Calculated properties

HSE06 gives Zn8S5Se2Te (P3m1) (-1.5% biaxial strain in the (0001) plane) a theoretical min. direct gap of 1.070 eV and a median energy of optical transitions of 6.803 eV.
r2SCAN gives tetragonal Ta$_4$Mo$_3$ intermetallic (I4/mmm) (uniaxial strain ∥ [100]: +1%) a R at 589 nm of 53.94 %, a refractive index at a wavelength of 589 nm of 3.417, an optical constant k at λ = 589 nm of 3.188, a refractive index at a wavelength of 193 nm of 1.181 and an optical constant k at λ = 193 nm of 3.309.
PBEsol predicts that rhombohedral gold indium selenide AuInSe$_2$ (R$\bar{3}$m) has a density of 9.043 g/cm^3, an average nearest-neighbor distance of 2.761 Å, a lattice parameter a of 3.961 Å, a lattice parameter c of 19.04 Å and an Au-site bond length averaged over the 6 nearest neighbours of 2.738 Å.
PBEsol predicts that Nb6CuAsP (P-6) (-1.2% biaxial strain in the (0001) plane) has a volume of 15.9 Å³ per atom.